Computed values

Si on Hf's site next to interstitial Li in monoclinic HfO2 (P21/c) (charge 0, spin 1/2, about C1 symmetry, nucleus: O with 1 Li at 2.04 Å and 3 Hf at 2.10 to 2.15 Å, 2.87 Å from the atom with the most spin) was studied in r2SCAN on HSE06 geometries (remark: this charge is never the stable one; in a test radical the isotropic part was over 25% off the all-electron value), where its ¹⁷O isotropic hyperfine coupling constant equals -36.8 MHz and its ¹⁷O anisotropic hfi parameter (A∥ − a)/2 equals -5.14 MHz.